First-principles data

Q: What does PBEsol give for t-phase HfO₂ (P42/nmc) with 3.12% Cd (cation-site basis) and 1.56% compensating O vacancies (O-site basis) (fully relaxed, single Hf₃₁CdO₆₃ SQS) (remark: not checked against measurements; the tetragonal cell has distorted in this method)?
A: The shortest axis of the pseudocubic unit cell is 5.059 Å, the intermediate pseudocubic lattice parameter is 5.066 Å and the longest pseudocubic lattice constant is 5.168 Å.

Q: What does r2SCAN+rVV10 give for Nd-doped monoclinic HfO₂ (P21/c) with Nd on 6.25% of cation sites and charge-compensating vacancies on 1.56% of O sites (film constrained in plane to the (111) net of the polar phase, biaxially strained by +2%, own lowest-energy orientation, alloy modeled by one Hf₃₀Nd₂O₆₃ SQS) (remark: not checked against measurements)?
A: The shortest axis of the pseudocubic unit cell is 4.969 Å, the intermediate pseudocubic lattice parameter is 5.124 Å and the longest pseudocubic lattice constant is 5.319 Å.

Q: What does r2SCAN give for antipolar orthorhombic (Pbca) HfO2 with Ti on 25% of the cation sites (stress-free, one quasi-random Hf24Ti8O64 cell) (remark: not checked against measurements)?
A: The shortest axis of the pseudocubic unit cell is 4.929 Å, the intermediate pseudocubic lattice parameter is 5.003 Å and the longest pseudocubic lattice constant is 5.167 Å.

Q: What does LDA give for Ce-doped tetragonal ZrO₂ (P42/nmc) with 12.5% of the cation sites substituted (film constrained in plane to the (111) net of the polar phase, biaxially strained by 0%, own lowest-energy orientation, alloy modeled by one Zr₂₈Ce₄O₆₄ SQS) (remark: not checked against measurements)?
A: The shortest axis of the pseudocubic unit cell is 5.076 Å, the intermediate pseudocubic lattice parameter is 5.084 Å and the longest pseudocubic lattice constant is 5.161 Å.

Q: What does LDA give for the nonpolar orthorhombic Pbcn polymorph of HfO₂ at cation fractions of 6.25% Sc and 6.25% Nb (fully relaxed, single Hf₂₈Sc₂Nb₂O₆₄ SQS) (remark: not checked against measurements)?
A: The shortest axis of the pseudocubic unit cell is 4.866 Å, the intermediate pseudocubic lattice parameter is 5.138 Å and the longest pseudocubic lattice constant is 5.642 Å.

Task: estimate the PBEsol result for ZrO₂ with the monoclinic P21/c structure and 6.25% cationic substitution by Si (film constrained in plane to the (111) net of the polar phase, biaxially strained by -1%, own lowest-energy orientation, alloy modeled by one Zr₃₀Si₂O₆₄ SQS) (remark: not checked against measurements; the monoclinic phase is strongly distorted).
Answer: shortest axis of the pseudocubic unit cell 5.039 Å, intermediate pseudocubic lattice parameter 5.163 Å and longest pseudocubic lattice constant 5.379 Å

Q: What does r2SCAN give for polar orthorhombic (Pca21) Hf0.5Zr0.5O2 with Ge on 6.25% of the cation sites (clamped to the polar phase's (001) plane at 0% biaxial strain, in its own lowest orientation, one quasi-random Hf15Zr15Ge2O64 cell) (remark: not checked against measurements)?
A: The shortest axis of the pseudocubic unit cell is 5.028 Å, the intermediate pseudocubic lattice parameter is 5.065 Å and the longest pseudocubic lattice constant is 5.302 Å.

Q: What does r2SCAN give for polar orthorhombic (Pca21) ZrO2 with Mg on 3.12% of the cation sites and compensating vacancies on 1.56% of the O sites (clamped to the polar phase's (111) plane at -1% biaxial strain, in its own lowest orientation, one quasi-random Zr31MgO63 cell) (remark: not checked against measurements)?
A: The shortest axis of the pseudocubic unit cell is 5.058 Å, the intermediate pseudocubic lattice parameter is 5.090 Å and the longest pseudocubic lattice constant is 5.256 Å.

Q: What does r2SCAN give for tetragonal HfO₂:La,Nb (P42/nmc, 3.12% La and 3.12% Nb relative to all cations) (fully relaxed, single Hf₃₀LaNbO₆₄ SQS) (remark: not checked against measurements; the tetragonal cell is distorted, and is tetragonal only on average)?
A: The shortest axis of the pseudocubic unit cell is 5.084 Å, the intermediate pseudocubic lattice parameter is 5.101 Å and the longest pseudocubic lattice constant is 5.242 Å.

Task: estimate the PBEsol result for P42/nmc HfO₂ containing 12.5 cation% Gd, 6.25 cation% Si and compensating vacancies on 3.12% of O sites (fully relaxed, single Hf₂₆Gd₄Si₂O₆₂ SQS) (remark: not checked against measurements; the tetragonal cell is distorted, and is tetragonal only on average).
Answer: shortest axis of the pseudocubic unit cell 5.103 Å, intermediate pseudocubic lattice parameter 5.105 Å and longest pseudocubic lattice constant 5.146 Å

Q: What does r2SCAN give for the P42/nmc tetragonal modification of ZrO₂ (pinned to the (111) surface mesh of the polar phase at -2% biaxial strain, own lowest-energy film orientation) (remark: not checked against measurements)?
A: The shortest axis of the pseudocubic unit cell is 5.079 Å, the intermediate pseudocubic lattice parameter is 5.082 Å and the longest pseudocubic lattice constant is 5.251 Å.

Q: What does LDA give for antipolar orthorhombic Hf₀.₅Zr₀.₅O₂ (Pbca) with 6.25 cat.% Y, 3.12 cat.% Ce and charge-compensating oxygen vacancies (1.56% of O sites) (fully relaxed, single Zr₁₅Hf₁₄Y₂CeO₆₃ SQS)?
A: The shortest axis of the pseudocubic unit cell is 5.002 Å, the intermediate pseudocubic lattice parameter is 5.056 Å and the longest pseudocubic lattice constant is 5.206 Å.